Formula, System, Theory, Remark, "Bond strength (BDE, 0 K) [eV]"
gas-phase dissociation NHtBu → tBu + NH, parent molecule: tert-butylaminyl radical, r²SCAN-D4//ωB97X-D3(BJ), not checked against measurements, 3.11
reaction CaH(g) → Ca(g) + H(g), -, B2GP-PLYP-D3(BJ)//ωB97X-D3(BJ), not checked against measurements, 1.56
gas-phase dissociation Hf(NMe2)2(OH) → Hf(NMe2)(OH) + NMe2, -, B2GP-PLYP-D3(BJ)//ωB97X-D3(BJ), not checked against measurements, 3.77
gas-phase dissociation IrCp(CO)(SMe2) → IrCp(CO) + Me2S, -, ωB97M-V//ωB97X-D3(BJ), not checked against measurements; a ground state's spin is unsure, 2.11
the gas-phase dissociation WF2Cl3 → WF2Cl2 + Cl, -, B2GP-PLYP-D3(BJ)//ωB97X-D3(BJ), not checked against measurements, 3.43
gas-phase BH(CO) fragmentation yielding BH and CO, -, B2GP-PLYP-D3(BJ)//ωB97X-D3(BJ), not checked against measurements, 2.00
gas-phase dissociation SiH3(CH2SiMe3) → SiH3 + CH2SiMe3, -, ωB97M-V//ωB97X-D3(BJ), not checked against measurements, 3.81
the gas-phase dissociation TaMeCl3 → TaCl3 + CH3, -, ωB97M-V//ωB97X-D3(BJ), not checked against measurements; a ground state's spin is unsure; spin-contaminated, 2.79
the gas-phase dissociation GeF4(OMe2) → GeF3(OMe2) + F, -, PBE0-D3(BJ)//ωB97X-D3(BJ), not checked against measurements, 5.03
MoFCl + Cl channel of gas-phase MoFCl2 dissociation, -, ωB97M-V//ωB97X-D3(BJ), not checked against measurements, 4.05
reaction RuBr(g) → Ru(g) + Br(g), -, r²SCAN-D4//ωB97X-D3(BJ), not checked against measurements; an atom's spin-orbit lowering may be too small, 3.31
reaction CH(g) → C(g) + H(g), -, CCSD(T)//ωB97X-D3(BJ), not checked against measurements, 3.42
the gas-phase dissociation Se(NH2)(NEtMe) → Se(NH2) + NEtMe, -, ωB97M-V//ωB97X-D3(BJ), not checked against measurements, 1.89
SnH(PH3) + H channel of gas-phase SnH2(PH3) dissociation, -, PBE0-D3(BJ)//ωB97X-D3(BJ), not checked against measurements, 2.56
the gas-phase dissociation SO(OH)2 → SO2(OH) + H, parent molecule: sulfurous acid, r²SCAN-D4//ωB97X-D3(BJ), not checked against measurements, 3.40
gas-phase dissociation InH2(iPr) → InH2 + iPr, -, ωB97M-V//ωB97X-D3(BJ), not checked against measurements, 2.30